Computed values

- RuO2 in P42/mnm, cleavage on the (001) plane, structure type: rutile, bulk interlayer distance at the cut: 1.55 Å, termination: Ru + O on each side: RPBE on rescaled r²SCAN geometries (remark: not checked against measurements) relaxed work of separation (both faces together, in the 1×1 cell) 2.63 J/m²
- surface-fluorinated monoclinic HfO2(-111) (F areal density 18.3 nm⁻²), one impact of a neutral 25 eV Ar atom, incidence angle 55° to the normal, impact parameters 1.85 Å (F, 1.2 Å above the top) and 0.91 Å (F, 0.9 Å above the top), 0 K, depth zero at the highest host atom, positive inward, negative outward: r²SCAN molecular dynamics (remark: one trajectory, not a mean) distance from the projectile to its nearest atom (at 1.2 fs) 3.28 Å, distance from the projectile to its nearest atom (at 7.1 fs) 2.97 Å, distance from the projectile to its nearest atom (at 13 fs) 2.78 Å, distance from the projectile to its nearest atom (at 18.9 fs) 2.74 Å, distance from the projectile to its nearest atom (at 24.8 fs) 2.55 Å, distance from the projectile to its nearest atom (at 30.8 fs) 2.19 Å
- Ru in P63/mmc, Cu-H pair (Cu on Ru's site and interstitial H), separated by 1.89 Å, 4 host atoms adjacent to both, 5 Ru around H, 96-site supercell: r2SCAN shortest H-Ru distance 1.93 Å
- HfZrO4 in P-1, Zn on the Hf site, ordered phase of the alloy: r2SCAN unpaired electrons (charge 0) 0.0, unpaired electrons (charge -1) 1, unpaired electrons (charge -2) 0.0
- the reaction SiF2I2* → SiF2I* + I* on Si-terminated ZrSi2(021) (axes c < a < b): r²SCAN+rVV10//rev-vdW-DF2 (remark: not checked against measurements) reaction energy (each species adsorbed separately) -1.93 eV
- the gas-phase dissociation Pt(OH)(Me-amd)⁺ → Pt(OH)⁺ + Me-amd, Me-amd: N,N'-dimethylacetamidinato: ωB97M-V//ωB97X-D3(BJ) (remark: not checked against measurements) dissociation energy at 0 K 5.41 eV
- low-cristobalite SiO2(101) (single-silanol coverage: 4.9 nm⁻²), band of the rock of CH3 bonded to Si (mixed with the antisymmetric Si-C stretch of CH3 bonded to Si; the 2nd highest in wavenumber of 3 such; 2 modes per cell) at the reacting site before the step O-SiMe3* + WF6 → O-WF5* + SiMe3F (earlier: SiMe3(NMe2) binds at O-H and loses NMe2 as HNMe2), computational cell 1.6 nm² in area: r²SCAN+rVV10 share of the named motion in the band 58 %
- InGaZnO4 (amorphous, surface OH: 6.9 nm⁻²), band of the O-H stretch of hydrogen-bonded OH bonded to two Zn (one mode per cell) at the reacting site after the step O-SiH2(NEt2)* + H2O → O-SiH2(OH)* + HNEt2 (earlier: SiH2(NEt2)2 binds at O-H and loses NEt2 as HNEt2), computational cell 1.2 nm² in area: PBEsol (remark: not checked against measurements; one small patch, and a learned potential made the glass; the product may have lower forms; rough, from few k-points) infrared intensity (per cell, summed over both in-plane directions) 640 km/mol
- reaction HI* → H* + I* on Ni-terminated δ-Ni2Si(100) (axes b < a < c) precovered with 6.7 I per nm², slab area 1.05 × 10⁻¹⁴ cm² per cell: harmonic transition-state theory on RPBE//rev-vdW-DF2 (remark: the barrier may be too high, as the path starts above the reactants' lowest state; any barrier to entering the layer is left out; the saddle is mainly another motion than the bond's breaking) log10 of the reaction probability per collision from the gas (300 °C, if the layer doesn't block it) -7.8
- LiF(100) surface, ligand transfer F* + SiCl(CH3)3 → Cl* + SiF(CH3)3, which hands Cl to a top Li atom (originally bonded to 5 F), periodic surface cell, 1.18 nm² in area: r²SCAN+rVV10 zero-point correction to the activation barrier (from the adsorbed state) -0.02 eV, zero-point correction to the transition-state energy (relative to the separated reactants) -0.02 eV, zero-point correction to the adsorption energy before reaction 0 eV
- H2(ads) → 2 H(ads) on Cp-covered Ir(211) (2.2 Cp nm⁻²), slab area 1.82 × 10⁻¹⁴ cm² per cell: optB88-vdW//rev-vdW-DF2 (remark: the same calculation in rev-vdW-DF2 missed its lab check on clean surfaces' barriers; any barrier to entering the layer is left out; the saddle is mainly another motion than the bond's breaking) energy of the transition state relative to the gas-phase reactant -0.05 eV
- theta-Al2O3, Mg on the Al site, charge +1, spin 1, on the Al site with 6 O at a mean 1.93 Å, about Cs symmetry: HSE06 net spin on all the Al atoms -0.03 electrons, net spin on all the Mg atoms -0.01 electrons, net spin on all the O atoms 2.04 electrons
- rutile GeO2, defect pair of N on the O site and Al on the Ge site, charge +1, spin 1/2, about C1 symmetry, nucleus: O with 1 N at 1.42 Å, 1 Al at 1.97 Å and 1 Ge at 2.03 Å, 1.42 Å from the atom with the most spin: r²SCAN on HSE06 geometries (remark: this charge is never the stable one) quadrupole coupling eQVzz/h of ¹⁷O -12.6 MHz, net spin on the atom (in its Voronoi cell) 0.069 electrons
- ZrSiO4 in I41/amd, N on the O site, net spin moment: 1 μB for charge +2, 0 μB for charge +1, metastable defect configuration for charge +1: DD-r²SCAN (remark: one charge is never the lowest (negative U); the same atoms are lower as another defect; such barriers missed their lab check, and real ones can be far lower) classical capture barrier from the configuration-coordinate curves (hole capture at charge +1) 0.18 eV, Marcus capture barrier (hole capture at charge +1) 0.15 eV
- In2O3 in the amorphous phase, O atom (bonded to 3 In at 2.02 to 2.12 Å) (the higher in coupling of 2 such), pristine structure from quench run 6: HSE06 on r²SCAN geometries (remark: such values missed their lab check; a learned potential made the glass) quadrupole coupling C_Q of ¹⁷O 6.40 MHz
- AlI3/Cl-covered γ-TiAl(110) (Al-terminated, 8.8 Cl/nm²), slab area 1.37 × 10⁻¹⁴ cm² per cell: r²SCAN+rVV10//rev-vdW-DF2 (remark: the same calculation in rev-vdW-DF2 missed its lab check on clean surfaces; the surface itself rearranges; the layer rearranges into a higher form than its reference, and a lower one may exist; the layer has a lower arrangement that the search missed; the search may have missed a lower arrangement of the layer; may include a further rebuilding of the surface; the layer is metastable; the slab's lower magnetic state isn't used) adsorption energy (negative if bound) -1.53 eV
- amorphous 1:4:1 indium-gallium-zinc oxide, O atom (neighbours Ga at 1.84 Å (which has 4 O), Zn at 2.04 Å (5 O), Ga at 2.18 Å (5 O), In at 2.27 Å (6 O)), quenched structure 5, no defects, broadening of 1 eV, energy axis shifted so the ZnO peak matches experiment: LAK with a full core hole on r²SCAN geometries (remark: such values missed their lab check; a learned potential made the glass) onset of the O K-edge absorption (where the cross-section reaches 0.25 Mb) 532.34 eV, centroid of the O K-edge absorption (over 528 to 548 eV) 538.35 eV, peak energy of the O K-edge absorption (1st of 2 peaks) 534.1 eV, peak energy of the O K-edge absorption (2nd of 2 peaks) 538.5 eV
- hydroxylated monoclinic ZrO2(-111), with 4.5 bridging OH per nm², surface Zr atom (bonded to 6 O, and to O of the adsorbate; 1.5 Å below the adsorbate-free surface's top heavy atom) beside intact adsorbed tBuCOOH, coverage 0.75 per nm²: r²SCAN ΔSCF on r²SCAN+rVV10 geometries (remark: its lab check passed, but had no case like this; its calibration, in a metal, may not carry over; at best metastable, as a reacted form is lower; less sure for a transition metal in a compound) core-level Zr 3d5/2 binding energy (from the vacuum level of the adsorbate-free surface, calibrated to one measured line) 186.00 eV
- entrance-channel complex for gas-phase formation of Al(SiH2Cl)(CH3)2 from AlH(CH3)2 and SiHCl by insertion, singlet state: PW6B95-D3(BJ)//ωB97X-D3(BJ) (remark: not checked against measurements) enthalpy at 298 K relative to the separated reactants -115.5 kJ/mol
- 4H-SiC in P63mc, B on Si's site next to S on C's site, 4H polytype, charge 0, spin 1/2, on the hexagonal site of C and the hexagonal site of Si, about Cs symmetry, nucleus: Si with 4 C at 1.88 to 1.89 Å, 5.65 Å from the atom with the most spin: HSE06 (remark: the cell is far too small for this state; sensitive to the k-mesh; rough, as it's sensitive to the k-mesh; the isotropic part lacks core polarization) isotropic ²⁹Si hyperfine coupling a -28.1 MHz, axial ²⁹Si hyperfine coupling b (A∥ = a + 2b) -0.80 MHz
- Si(100)-p(2×2) + 10.2 S/nm², adsorbed on the bare buckled-dimer surface, periodic surface cell, 1.18 nm² in area: RPBE//r²SCAN+rVV10 (remark: a rebuilt layer, which a real surface needn't reach; r2SCAN+rVV10 missed its lab check on level shifts) shift of the vacuum level from the unmodified surface (against the potential deep in the slab) 0.69 eV
- amorphous Si3N4 with NH2 and NH surface densities of 4.3 and 4.3 nm⁻², etch step (*N)2(*NH)Si(NH2) + HF(g) + HF(g) → (*N)2SiF(NH2)···*NH2 + HF(g) (HF adding across the Si-N back bond (to *NH), with a second HF as the proton's relay), Si site (starting bonds N 1.71, N 1.71, N 1.81, N 1.85 Å), cell area 1.16 nm²: r²SCAN+rVV10 (remark: not checked against measurements; a proton is already shared or passed in the adsorbed state; one patch of a glass that a learned potential made; one site of one small amorphous model; the surface is metastable, as it has a lower form) co-adsorption energy of both molecules before reaction (negative if bound) -1.93 eV
- unmodified anatase TiO2(101), reaction Ti* + ZrCl4(g) → [1 Zr in Ti's place]* + TiCl4(g) at a top Ti atom (originally bonded to 5 O), periodic surface cell, 1.55 nm² in area: HSE06-D3(BJ)//r²SCAN+rVV10 (remark: not checked against measurements) reaction energy of the conversion 0.16 eV
- Cl on O's site in amorphous Ga-Zn oxide (Ga:Zn = 1:1), at an O site originally bonded to Ga at 1.84 Å, Ga at 1.89 Å, Zn at 1.91 Å: HISS (remark: a learned potential made the glass; not checked against measurements; one site in one model; one of its charges may have a lower form; includes a lasting rearrangement of the glass) transition level below conduction band (+1/-1) 0.38 eV